Computed values

With rev-vdW-DF2//r2SCAN+rVV10, we obtain for the reaction HF(g) → HF(surface, split or whole) on hydroxylated (0001) surface of α-quartz SiO2, initially with 9.7 geminal silanol groups nm⁻², after adsorbing 5.6 HF nm⁻² (1.44 nm² cell) (remark: not checked against measurements) a mean reaction energy between zero coverage and this coverage of -0.64 eV and an incremental reaction energy, averaged from 4.2 per nm² up to this coverage of -0.49 eV. With r2SCAN+rVV10, we obtain for the reaction N(surface) + 3/2 Cl2(g) → 3 Cl(surface) + 1/2 N2(g) on rearranged form of bare β-Si3N4(0001), after replacing 0.7 N per nm² by 3 Cl each (1.50 nm² cell) (remark: not checked against measurements; a rebuilt layer, which a real surface needn't reach; its edge-sharing tetrahedra may be unusually reactive) a mean reaction energy between zero coverage and this coverage of -8.53 eV. Calculations on the reaction HCl(g) → Cl(surface) + 1/2 H2(g) on Cl-adsorbed monolayer MoS2 at a coverage of 2.9 Cl nm⁻² (1.40 nm² cell) with r2SCAN+rVV10 (remark: not checked against measurements; a rebuilt layer, which a real surface needn't reach; this coverage is unstable against its neighbours, or a lower structure was missed) yield a mean reaction energy between zero coverage and this coverage of 1.40 eV. Calculations on the reaction O(surface) + 2 HF(g) → 2 F(surface) + H2O(g) on rearranged form of amorphous Al2O3 with F, after replacing 3.6 O per nm² by 2 F each (1.11 nm² cell) with r2SCAN+rVV10 (remark: not checked against measurements; a rebuilt layer, which a real surface needn't reach; one patch of a glass that a learned potential made) yield a mean reaction energy between zero coverage and this coverage of -1.61 eV and an incremental reaction energy, averaged from 2.7 per nm² up to this coverage of -1.31 eV. With r2SCAN+rVV10, we obtain for the reaction H2S(g) → S(surface) + H2(g) on S adsorbed on clean Ir(111), coverage 1.3 nm⁻² (0.76 nm² cell) (remark: this method missed its lab check) a mean reaction energy between zero coverage and this coverage of -2.52 eV. With rev-vdW-DF2//r2SCAN+rVV10, we obtain for the reaction O(surface) + Br2(g) → 2 Br(surface) + 1/2 O2(g) on initially bare amorphous InGaZnO4, after replacing 0.9 O per nm² by 2 Br each (1.16 nm² cell) (remark: not checked against measurements; one patch of a glass that a learned potential made) a mean reaction energy between zero coverage and this coverage of -1.52 eV. With RPBE//r2SCAN+rVV10, we obtain for the reaction S(g) → S(surface) on S adsorbed on clean Mo(110), coverage 3.6 nm⁻² (0.84 nm² cell) (remark: r2SCAN+rVV10 missed its lab check) a mean reaction energy between zero coverage and this coverage of -5.75 eV. Calculations on the reaction OH(surface) + HCl(g) → Cl(surface) + H2O(g) on wurtzite ZnO(0001), hydroxylated at 5.6 bridging OH per nm², with Cl substituted for 0.9 OH per nm² (1.08 nm² cell) with r2SCAN+rVV10 (remark: not checked against measurements; a rebuilt layer, which a real surface needn't reach; the polar slab has an unscreened field) yield a mean reaction energy between zero coverage and this coverage of -1.19 eV.